Calculated properties

* bilayer of GaSe-type GaInSe2 (Se-Ga-In-Se from the bottom) on SnSe2 in AbC BccB stacking, sites lettered from the bottom, anions in capitals, strained to a common lattice: rev-vdW-DF2 (remark: not checked against measurements; sensitive to the choice of valence shells) energy relative to AbC AbbA stacking 10.38 meV per unit cell, interlayer spacing between the facing atomic planes 3.092 Å
* a-In–Ga–Zn–O with cation ratio In:Ga:Zn = 3:1:1, O atom (bonded to 1 In and 2 Zn at 1.84 to 2.09 Å), defect-free, quenched sample 5: HSE06 on r2SCAN geometries (remark: such values missed their lab check; a learned potential made the glass) quadrupole coupling C_Q of ¹⁷O 4.41 MHz
* free-standing 4-cation-layer film of hexagonal P-3m1 La2O3 with (0001) faces, indexed on a 3.9 × 3.9 × 6.1 Å cell, 2×2 cell, with 1 × (O replaced by 2 F) on each face per 53 Å² cell: r2SCAN+rVV10 (remark: not checked against measurements; it may have no barrier to the lower form; only metastable) polar displacement of the cations relative to the anions in the film's middle (in-plane magnitude) 0.029 Å, polar displacement of the cations relative to the anions in the film's middle (out-of-plane magnitude) 0.006 Å
* amorphous In-Ga-O with In:Ga = 1:2, In atom (neighbours O at 2.07, 2.09, 2.15, 2.20 and 2.23 Å; nearest metal Ga at 3.18 Å), defect-free, quenched sample 4: r2SCAN meta-GGA (remark: not checked against measurements; a learned potential made the glass) initial-state In 1s binding-energy shift (relative to its element's mean in the defect-free film) 0.05 eV
* gaseous Si(OH)(OEt), name: ethoxo(hydroxo)silicon: binary-encounter-Bethe (BEB) theory on Hartree-Fock orbitals with an ωB97M-V threshold (remark: this method missed its lab check) peak total electron-impact ionization cross section 11.3 Å²
* amorphous Ga-Zn-O with Ga:Zn = 1:2, Ga atom (bonded to 5 O; 2.62 Å from the defect) at interstitial H (charge +1; as a hydroxyl; nearest metals Zn at 2.3 Å, Zn at 2.5 Å, Ga at 2.6 Å, Zn at 2.8 Å and Ga at 2.9 Å): r2SCAN meta-GGA (remark: such values missed their lab check; a learned potential made the glass; includes a lasting rearrangement of the glass; the sign means little, as η is near 1) quadrupole coupling C_Q of ⁷¹Ga 10.8 MHz, field-gradient asymmetry η 0.91
* NbAl3 (space group I4/mmm), K migration by the vacancy mechanism, on Al's site, paired with a vacancy of Al: PBEsol on r2SCAN geometries (remark: the same calculation in r2SCAN missed its lab check; an upper bound) activation energy of diffusion at a fixed vacancy concentration 1.53 eV
* 4H-SiC(000-1) with one H on each top C atom, etch step (*Si)3CH + I(g) → (*Si)3C• + HI(g) (I• taking H), 0.98 nm² cell: RPBE//r2SCAN+rVV10 (remark: r2SCAN+rVV10 missed its lab check on barriers; no saddle was found; on the hexagonally stacked one of this polytype's two terraces; semilocal DFT tends to lower or remove radicals' barriers; the gas has taken charge in one state, which semilocal DFT tends to put too low) activation barrier (from the adsorbed state) 1.43 eV
* amorphous In-Ga-O with In:Ga = 2:1, O atom (bonded to 3 In; 2.76 Å from the defect) at two interstitial H from a split H2 (charge 0; as one H on metal and a hydroxyl; the metals nearest to either H are In at 1.8 Å, Ga at 2.6 Å, In at 2.7 Å, In at 2.7 Å and In at 2.8 Å): r2SCAN meta-GGA (remark: not checked against measurements; a learned potential made the glass; with the core hole its sign may differ) initial-state O 1s binding-energy shift (relative to its element's mean in the defect-free film) 0.06 eV, initial-state O 1s binding-energy shift (relative to the same atom without the defect) -0.12 eV
* ferroelectric orthorhombic hafnium oxide, carbon-silicon pair (C_O–Si_Hf), charge -1, spin 1/2, on the O site with 4 Hf at a mean 2.18 Å, about C1 symmetry, nucleus: Hf with 6 O at 2.05 to 2.29 Å and 1 C at 2.42 Å, 2.42 Å from the atom with the most spin: DD-PBE0 on HSE06 geometries (remark: this charge is never the stable one; the electron may be partly the host's own) net spin on the atom (in its Voronoi cell) 0.008 electrons
* Cu(Cr) Σ11 (113)/[1-10] symmetric tilt grain boundary, fcc Cu host with Cr at the boundary, one solute atom per 0.85 nm²: r2SCAN meta-GGA (remark: this method missed its lab check) segregation energy from a substitutional site in bulk Cu (negative if bound) (most stable site) -0.12 eV
* rutile TiO2 (space group P42/mnm), Ni on Ti's site, charge +2, spin 1, about Cs symmetry, nucleus: O with 1 Ni at 1.86 Å and 2 Ti at 2.20 to 2.22 Å, with the most spin, mean of 2 alike: HSE06 hybrid DFT (remark: a lower, rearranged state exists; the ground state is unsure) net p spin on the atom (in its PAW sphere) 0.739 electrons